First-principles data

* OH⁺ + TaCl$_2$ + 2e⁻ fragmentation channel of gas-phase TaCl$_2$(OH) under electron impact: CCSD(T)//ωB97X-D3(BJ) (remark: not checked against measurements; a ground state's spin is unsure) thermochemical threshold at 0 K 18.36 eV
* fragmentation of a free AsO molecule into atomic arsenic and the O⁻ anion upon electron capture: ωB97M-V//ωB97X-D3(BJ) (remark: not checked against measurements) thermochemical threshold at 0 K 3.39 eV
* gas-phase dissociative ionization e⁻ + 4-NCC6H4NH2 → C7H4N (SMILES N#Cc1cc[c]cc1) + NH2⁺ + 2 e⁻, parent molecule: 4-aminobenzonitrile: B2GP-PLYP-D3(BJ)//ωB97X-D3(BJ) (remark: this method's mean absolute error is over its lab check's limit) thermochemical threshold at 0 K 15.61 eV
* gas-phase dissociative electron attachment e⁻ + SnEt3 → SnEt2⁻ + C2H5: CCSD(T)//ωB97X-D3(BJ) (remark: not checked against measurements) thermochemical threshold at 0 K 0.69 eV
* PH$_3$⁺ + HfF$_4$ + 2e⁻ fragmentation channel of gas-phase HfF$_4$(PH$_3$) under electron impact: PBE0-D3(BJ)//ωB97X-D3(BJ) (remark: not checked against measurements) thermochemical threshold at 0 K 10.13 eV
* the gas-phase dissociative electron attachment e⁻ + CF3CH2CHF2 → CHF2CH2CF2⁻ + F, parent molecule: 1,1,1,3,3-pentafluoropropane: r2SCAN-D4//ωB97X-D3(BJ) (remark: not checked against measurements) thermochemical threshold at 0 K 4.22 eV
* the gas-phase dissociative ionization e⁻ + CoI(CO)3 → Co(CO)3 + I⁺ + 2 e⁻: r2SCAN-D4//ωB97X-D3(BJ) (remark: not checked against measurements; includes a large, rough spin-orbit shift; a ground state's spin is unsure) thermochemical threshold at 0 K 12.67 eV
* dissociative (e,2e) reaction of gas-phase RuOCl$_3$ leading to neutral RuOCl$_2$ and the Cl⁺ ion: r2SCAN-D4//ωB97X-D3(BJ) (remark: not checked against measurements; a ground state's spin is unsure) thermochemical threshold at 0 K 15.72 eV
* dissociative (e,2e) reaction of gas-phase C$_2$H$_5$I leading to neutral CH$_2$ICH$_2$ and the H⁺ ion, parent molecule: iodoethane: PBE0-D3(BJ)//ωB97X-D3(BJ) thermochemical threshold at 0 K 17.55 eV
* gas-phase dissociative ionization e⁻ + Ru(allyl)2(cod) → Ru(allyl)2 + cod⁺ + 2 e⁻, cod: 1,5-cyclooctadiene: PBE0-D3(BJ)//ωB97X-D3(BJ) (remark: not checked against measurements; a ground state's spin is unsure) thermochemical threshold at 0 K 10.69 eV
* electron-attachment-induced cleavage of vapor-phase SnHI$_2$ into neutral SnHI and the atomic iodine anion: B2GP-PLYP-D3(BJ)//ωB97X-D3(BJ) (remark: not checked against measurements) thermochemical threshold at 0 K -1.53 eV
* gas-phase DI channel e⁻ + SnCl$_2$(NH$_2$) → 2e⁻ + SnCl(NH$_2$)⁺ + Cl: CCSD(T)//ωB97X-D3(BJ) (remark: not checked against measurements) thermochemical threshold at 0 K 10.95 eV
* the gas-phase ion-pair formation e⁻ + Fe(OH) → Fe⁺ + OH⁻ + e⁻: CCSD(T)//ωB97X-D3(BJ) (remark: not checked against measurements; a ground state's spin is unsure) thermochemical threshold at 0 K 9.56 eV
* the gas-phase dissociative ionization e⁻ + GeH(OH) → Ge(OH) + H⁺ + 2 e⁻: PBE0-D3(BJ)//ωB97X-D3(BJ) (remark: not checked against measurements) thermochemical threshold at 0 K 16.39 eV
* gas-phase dissociative electron attachment e⁻ + AsH2(NEt2) → AsH2 + NEt2⁻: PBE0-D3(BJ)//ωB97X-D3(BJ) (remark: not checked against measurements) thermochemical threshold at 0 K 1.53 eV
* gas-phase dissociative electron attachment e⁻ + HfCpH → HfH⁻ + Cp: PBE0-D3(BJ)//ωB97X-D3(BJ) (remark: not checked against measurements; a ground state's spin is unsure; a structure keeps a stray imaginary mode) thermochemical threshold at 0 K 4.17 eV
* gas-phase dissociative ionization e⁻ + iPr-amd → (CH3)2CHNCNCH(CH3)2⁺ + CH3 + 2 e⁻, parent molecule: the neutral radical of the N,N'-diisopropylacetamidinato ligand: ωB97M-V//ωB97X-D3(BJ) (remark: not checked against measurements) thermochemical threshold at 0 K 9.41 eV
* the gas-phase ion-pair formation e⁻ + ReO3(OH) → ReO2(OH)⁺ + O⁻ + e⁻: CCSD(T)//ωB97X-D3(BJ) (remark: not checked against measurements; some of this molecule's thresholds have a large triples correction) thermochemical threshold at 0 K 13.92 eV
* gas-phase DI channel e⁻ + RuBr(CO)$_2$ → 2e⁻ + Ru(CO)$_2$⁺ + Br: ωB97M-V//ωB97X-D3(BJ) (remark: not checked against measurements) thermochemical threshold at 0 K 10.63 eV
* dissociative (e,2e) reaction of gas-phase NiOF leading to neutral NiO and the F⁺ ion: r2SCAN-D4//ωB97X-D3(BJ) (remark: not checked against measurements; the double hybrid and the other functionals disagree) thermochemical threshold at 0 K 22.24 eV
* gas-phase DI channel e⁻ + CH$_2$FCF$_2$ → 2e⁻ + C$_2$HF$_3$⁺ + H, parent molecule: 1,1,2-trifluoroethyl radical: PBE0-D3(BJ)//ωB97X-D3(BJ) (remark: not checked against measurements) thermochemical threshold at 0 K 11.64 eV
* the gas-phase ion-pair formation e⁻ + GeMe3Br → GeMe3⁺ + Br⁻ + e⁻: PBE0-D3(BJ)//ωB97X-D3(BJ) (remark: not checked against measurements) thermochemical threshold at 0 K 6.87 eV
* H⁻ + As(NH$_2$)⁺ ion-pair channel of gas-phase AsH(NH$_2$) under electron impact: PBE0-D3(BJ)//ωB97X-D3(BJ) (remark: not checked against measurements) thermochemical threshold at 0 K 9.81 eV
* RuH(PF$_3$)$_3$⁺ + PF$_3$ + 2e⁻ channel in electron ionization of gas-phase RuH(PF$_3$)$_4$: PBE0-D3(BJ)//ωB97X-D3(BJ) (remark: not checked against measurements) thermochemical threshold at 0 K 9.13 eV
* gas-phase electron-impact dissociative ionization BI + e⁻ → I⁺ + B + 2e⁻: r2SCAN-D4//ωB97X-D3(BJ) (remark: not checked against measurements) thermochemical threshold at 0 K 13.86 eV
* dissociative electron attachment to gas-phase Ir(OAc)$_2$ yielding rearranged Ir(OAc)⁻ and OAc: ωB97M-V//ωB97X-D3(BJ) (remark: not checked against measurements; a ground state's spin is unsure) thermochemical threshold at 0 K 3.37 eV
* the gas-phase dissociative ionization e⁻ + BCl2I → BCl2 + I⁺ + 2 e⁻: ωB97M-V//ωB97X-D3(BJ) (remark: not checked against measurements) thermochemical threshold at 0 K 13.74 eV
* the gas-phase dissociative ionization e⁻ + Hf(OiPr) → Hf⁺ + OiPr + 2 e⁻: B2GP-PLYP-D3(BJ)//ωB97X-D3(BJ) (remark: not checked against measurements; an atom's spin-orbit lowering may be too small) thermochemical threshold at 0 K 11.92 eV
* dissociative (e,2e) reaction of gas-phase TiH$_2$Cl leading to neutral TiH$_2$ and the Cl⁺ ion: B2GP-PLYP-D3(BJ)//ωB97X-D3(BJ) (remark: not checked against measurements) thermochemical threshold at 0 K 17.60 eV
* gas-phase dissociative electron attachment e⁻ + Pd(allyl)(OH) → Pd(OH) + allyl⁻: B2GP-PLYP-D3(BJ)//ωB97X-D3(BJ) (remark: not checked against measurements) thermochemical threshold at 0 K 2.62 eV
* I⁻ + GeCl⁺ ion-pair channel of gas-phase GeClI under electron impact: PBE0-D3(BJ)//ωB97X-D3(BJ) (remark: not checked against measurements) thermochemical threshold at 0 K 7.28 eV
* gas-phase dissociative electron attachment e⁻ + Hmmp → CH3OCH2C(CH3)OH⁻ + CH3, parent molecule: 1-methoxy-2-methyl-2-propanol: CCSD(T)//ωB97X-D3(BJ) (remark: not checked against measurements) thermochemical threshold at 0 K 3.53 eV